- 3C-SiC (F-43m), Co on Si's site, 3C polytype, charge -1, spin 2, about D2d symmetry, nucleus: Si with 4 C at 1.85 to 1.89 Å, 3.08 Å from the atom with the most spin, mean of 8 alike: DD-PBE0 on HSE06 geometries (remark: the isotropic part lacks core polarization) Si-29 contact hyperfine constant -1.32 MHz, anisotropic HF interaction constant b for ²⁹Si (defined by A∥ = a + 2b) -0.44 MHz